First-principles data

We ran r²SCAN ΔSCF on a Zn atom (neighbours O at 1.82, 1.94 and 1.97 Å; nearest metal Ga at 2.67 Å; 1.77 Å from the defect) at an O vacancy (charge +2; the missing O was bonded to 1 Ga and 3 Zn; nearest metals Zn at 1.8 Å, Ga at 2.0 Å, Zn at 2.8 Å, Zn at 2.8 Å and In at 3.5 Å) in a-InGaZnO₄ at a low density of 5.24 g/cm³ (remark: not checked against measurements; a learned potential made the glass; includes a lasting rearrangement of the glass; without the cell's charged background, about 0.2 eV higher per unit of positive charge) and found that its E_B(Zn 2p) − ⟨E_B(Zn 2p, defect-free film)⟩ is 0.64 eV.

We ran RPBE on a single Au adatom at a type-A step edge (square microfacet) of Ni(111) (remark: the same calculation in r2SCAN+rVV10 missed its lab check on metal adatoms) and found that its adsorption energy at the step foot, relative to the free atom (negative = bound) is -3.024 eV.

We ran scalar-relativistic r²SCAN on an isolated neutral S–Cs atom pair (lowest-energy electronic solution found) and found that its energy of the next electron configuration found above the lowest at 1.2 Å separation is 0.37 eV, its energy of the next electron configuration found above the lowest at 1.3 Å separation is 0.32 eV and its energy of the next electron configuration found above the lowest at 2.4 Å separation is 0.96 eV.

We ran RPBE//rev-vdW-DF2 on Ir(C₂H₄)F₅ adsorbed on the Al/Ir-terminated IrAl(110) surface (remark: the same calculation in rev-vdW-DF2 missed its lab check; some starts fell apart, so it may be short-lived) and found that its reaction energy to form it from solid iridium and gaseous CH₄, HF and H₂ is 4.18 eV.

We ran transition-state theory on RPBE with r²SCAN+rVV10's prefactor on a single Cu adatom on Ru(0001) with Ta in a quarter of its top layer (remark: not checked against measurements; the added element's arrangement is assumed) and found that its adatom hop rate per path along the easy diffusion direction at 25 °C is 4.9e+07 s⁻¹, its adatom hop rate per path along the easy diffusion direction at 100 °C is 4.1e+08 s⁻¹, its adatom hop rate per path along the easy diffusion direction at 250 °C is 4.6e+09 s⁻¹ and its adatom hop rate per path along the easy diffusion direction at 400 °C is 1.8e+10 s⁻¹.

We ran DD-PBE0 on HSE06 geometries on As on the Hf site in monoclinic HfO₂ [P2₁/c] (charge 0, spin 1/2, about C1 symmetry, nucleus: Hf with 7 O at 2.03 to 2.24 Å, 3.69 Å from the atom with the most spin) (remark: this charge is never the stable one; the isotropic part lacks core polarization) and found that its ¹⁷⁷Hf Fermi contact hyperfine interaction is 12.2 MHz and its axial part (A∥ − A_iso)/2 of the ¹⁷⁷Hf hyperfine tensor is 1.56 MHz.

We ran ωB97X-D3(BJ) on gaseous GaBr3(NHMe2)⁻ (doublet, anion of: tribromo(dimethylamine)gallium) and found that its widest angle at gallium between Ga–Br and Ga–N bonds is 93 °.

When a self-supporting film (orientation (111), thickness 0.48 nm) of cubic Ta [Im-3m] ([1-21] transport, 5 ML slab, 300 K) is calculated with r2SCAN meta-GGA (remark: not checked against measurements; magnetic here, unlike the bulk, perhaps spuriously; functionals differ widely on its moments), the G_ball/W is 3.78 G₀/nm, the area-normalized ballistic conductance is 0.612 ×10¹⁵ S/m², the ballistic conductance per unit area normalised by its bulk value is 0.357, the conductivity ratio σ/σ_bulk assuming equal, constant relaxation times is 0.208 and the fraction of the ballistic conductance carried by the more conductive spin channel is 50 %.

We ran DD-PBE0 on nitrogen incorporated in place of oxygen in an amorphous Ga-Zn-O network (Ga-to-Zn ratio of 5 to 1) (relative to half a molecule each of N₂ and O₂, electron chemical potential at the CBM, O site originally bonded to Ga at 1.86, 1.89 and 1.98 Å) (remark: a learned potential made the glass; not checked against measurements, and a related check on crystals missed; a single hole may be bound too weakly; one site in one model; may include the glass's own relaxation) and found that its energy of formation for charge state 0 is 4.44 eV.

We ran scalar-relativistic r²SCAN on an isolated pair of neutral Al and K atoms (lowest electronic state found, spin-unrestricted) and found that its ⟨S^2⟩ at 0.125 Å separation is 0.00, its ⟨S^2⟩ at 0.15 Å separation is 2.00, its ⟨S^2⟩ at 0.2 Å separation is 0.00, its ⟨S^2⟩ at 0.25 Å separation is 0.00, its ⟨S^2⟩ at 0.3 Å separation is 0.00 and its ⟨S^2⟩ at 0.35 Å separation is 0.00.

We ran r2SCAN meta-GGA on an interstitial F atom in cubic CoSi [P2₁3] (remark: not checked against measurements; it's magnetic in only some functionals) and found that its formation energy above that of the most favorable F site, at the Co-rich extreme where the formation energy of a native defect falls to zero is 2.27 eV, its formation energy above that of the most favorable F site, at the Si-rich extreme where the formation energy of a native defect falls to zero is 2.51 eV and its defect formation energy relative to the lowest-energy F site, with chemical potentials halfway between their extremes is 1.67 eV.

When the reaction Ba* + 2 F* + SiI4(g) → Ba vacancy + BaFI(g) + SiFI3(g) at a top Ba atom (originally bonded to 7 F) on (111) BaF₂ surface (1.48 nm^2 surface supercell) is calculated with r²SCAN+rVV10 (remark: this method missed its lab check on which materials etch), the ΔE_overall per atom removed is 4.97 eV.

We ran HSE06 + Boltzmann transport with a constant mean free path on tetragonal Cu₄RbS₃ [P4/mmm] (r2SCAN lattice parameters and atomic positions) (remark: not checked against measurements) and found that its three-axis average of the transverse orbital MR at a field-mean free path product of 100 T nm is 0.58 %, its three-axis average of the transverse orbital MR at a field-mean free path product of 1000 T nm is 20 %, its three-axis-averaged longitudinal orbital magnetoresistance at Bλ = 100 T·nm is 0.12 % and its three-axis-averaged longitudinal orbital magnetoresistance at Bλ = 1000 T·nm is 1.6 %.

When the gas-phase dissociative electron attachment e⁻ + Mo(CO)2(NO) → Mo(CO)2 + NO⁻ is calculated with PBE0-D3(BJ)//ωB97X-D3(BJ) (remark: not checked against measurements; a ground state's spin is unsure), the thermodynamic threshold energy at 0 K is 2.63 eV.

When non-polar orthorhombic (Pbcn) HfO2 with Pb on 3.12% of the cation sites and compensating vacancies on 1.56% of the O sites (stress-free, one quasi-random Hf31PbO63 cell) is calculated with DFT (PBEsol) (remark: not checked against measurements), the E − E_Pca2_1 is 67.8 meV per formula unit.

We ran r²SCAN+rVV10 on AlMe3 adsorbed on α-cristobalite SiO2(101) with 4.9 Si-CH3 per nm² (undissociated, 0.61 molecules/nm²) and found that its net QTAIM charge of the adsorbate is 0.01 e and its adsorption-induced vacuum level shift is 0.17 eV.

We ran r²SCAN+rVV10//rev-vdW-DF2 on SiI/Mo₃Si(110) (Si-terminated) (remark: the same calculation in rev-vdW-DF2 missed its lab check) and found that its formation energy E_f with respect to gaseous SiH₄, HI and H₂ is -1.62 eV.

We ran rev-vdW-DF2 on HF adsorbed on Si-terminated t-WSi₂(112) and found that its F-H bond length of the adsorbed species is 0.95 angstrom.

We ran r²SCAN on r²SCAN+rVV10 geometries on an Al atom (bonded to 3 Cl, and to 3 N of the surface) of intact adsorbed AlCl3 on AlN(0001) surface with 3/4 of the topmost Al atoms terminated by NH₂ and the remaining 1/4 by NH₃ (coverage 1.00 × 10¹⁴ cm⁻²) (remark: the slab has an unscreened polarization field) and found that its ground-state partial charge on Al from Bader analysis is 2.44 e, its Bader charge on Al in the core-hole state, including the charge of the hole is 2.60 e and its change in adsorbate Bader electron population from the ground state to the core-hole state (overestimates electron transfer) is 0.39.

When Cl occupying Si sites at the coincidence-lattice interface of B20-structured CoSi(001) against N-terminated TiN(111) (A = 1.15 nm² per solute, coincidence lattice of 6:15 surface meshes, azimuthal rotation 0°, TiN strained by 1.5% and -2.4%) is calculated with r2SCAN meta-GGA (remark: not checked against measurements; an idealized interface, with no sites tried inside the TiN; the host has moments that may be an artifact; the interface was relaxed in a higher electronic state), the bulk-to-surface segregation energy (substitutional in CoSi to the TiN fracture face, negative when the surface is preferred) is -4.59 eV.

When a PhEt overlayer on Mo(321) (1.67 nm² cell, PhEt: ethylbenzene) is calculated with RPBE//rev-vdW-DF2 (remark: not checked against measurements; a forced packing, past saturation), the ΔE_ads per adsorbate (mean, 3.0 nm^-2, negative = exothermic) is 0.33 eV.

When SiMe2Cl2 adsorbed on Si0.5Ge0.5(100)-(2×1), with one H on each dimer atom (coverage 0.82 per nm², intact) is calculated with r²SCAN+rVV10 (remark: one random arrangement of the alloy), the net QTAIM charge of the adsorbate is -0.01 e and the adsorption-induced vacuum level shift is -0.65 eV.

We ran PBE0-D3(BJ) on the gas-phase reaction Ni(CO)3(N2) → Ni(CO)3 + N2 (remark: this method missed its lab check) and found that its BDE_298 is 28.2 kJ mol⁻¹ and its reaction entropy at 298 K and 1 bar is 135 J/(mol K).

When a shorted metal-ferroelectric-metal structure of Pca2_1 Hf₀.₅Zr₀.₅O₂(001) with W(110) as top and bottom electrodes (8 cation planes thick, ordered alloy, bcc W strained to fit the film, abrupt single-domain model, polarization counted from cubic fluorite, with 1/2 O added and 1/2 H added for each outermost cation at its top interface, polarized toward the top interface) is calculated with LDA on r²SCAN+rVV10 geometries (remark: the same calculation in HSE06 missed its lab check), the electron Schottky barrier height with polarization pointing away from the interface is 1.26 eV, the n-type SBH (polarization into the interface) is 1.35 eV, the Φ_p (P pointing away from the interface) is 2.74 eV and the E_F − E_V at the interface that the polarisation points towards is 2.65 eV.